Simulation summary

ZnPtNb₂ (space group Pmmm) by r²SCAN -> atomic volume 16.0 A^3/atom
InCa₂N (space group R3̄m) by r²SCAN -> ωp 3.56 eV, rms electron group velocity at EF 6.40 ×10⁵ m/s, ρλ 28.0 ×10⁻¹⁶ Ω m², lowest free-carrier plasma energy 0.81 eV, maximum plasma energy ħω_p 4.32 eV, figure of merit ρλ along the optimal transport axis 19.3 ×10⁻¹⁶ Ω m²